At the r2SCAN+rVV10 level, an orthorhombic (Pca2_1) Hf<sub>0.5</sub>Zr<sub>0.5</sub>O<sub>2</sub>(001) ferroelectric capacitor with W(110) electrodes at zero bias (8 cation planes thick, ordered alloy, bcc W strained to fit the film, abrupt single-domain model, polarization counted from cubic fluorite, with 1/2 O added and 1/2 H added for each outermost cation at its top interface, polarized toward the top interface, planes counted from the interface that the polarization points away from) (remark: not checked against measurements) shows an out-of-plane polar cation-anion offset in cation plane 8 of 0.30 Å.